Computed values

[r2SCANh] hexagonal InGaO3: electronic permittivity = 3.87, lowest optical vibration at Γ = 88 cm⁻¹, highest vibration at Γ, with the longitudinal shift = 688 cm⁻¹